DFT results

| Compound | Space group | Theory | Result |
|---|---|---|---|
| NaOsF<sub>8</sub> | P4/nmm | DFT-HSE06 | theoretical least direct gap 2.85 eV |
| Fr<sub>2</sub>YbBr<sub>4</sub> | I4/mmm | DFT-HSE06 | theoretical least direct gap 2.57 eV; theoretical band gap with spin-orbit coupling 1.94 eV; theoretical least direct gap with spin-orbit coupling 1.94 eV |
| K<sub>2</sub>PtH<sub>6</sub> | Fm-3m | DFT-HSE06 | theoretical least direct gap 5.17 eV; theoretical band gap with spin-orbit coupling 4.86 eV; theoretical least direct gap with spin-orbit coupling 5.01 eV |
| BiNi<sub>4</sub>O<sub>8</sub> | R-3 | DFT-HSE06 | theoretical least direct gap 0.70 eV |
| monoclinic LaTaO4 | P21/c | GW (G0W0 from r²SCAN) | theoretical least direct gap 5.61 eV; quasiparticle weight at valence top 0.76; quasiparticle weight at conduction bottom 0.81; theoretical band gap with spin-orbit coupling 5.45 eV; theoretical least direct gap with spin-orbit coupling 5.55 eV |
| WMoTe<sub>3</sub>Se | P3m1 | r²SCAN+rVV10 | theoretical least direct gap 0.42 eV; theoretical band gap with spin-orbit coupling 0.17 eV |
| Fr<sub>2</sub>SiS<sub>4</sub> | C2/m | DFT-HSE06 | theoretical least direct gap 3.75 eV; theoretical band gap with spin-orbit coupling 3.72 eV; theoretical least direct gap with spin-orbit coupling 3.73 eV |
| BaMnO<sub>2</sub>Cl | Cmcm | DFT-HSE06 | theoretical least direct gap 4.82 eV |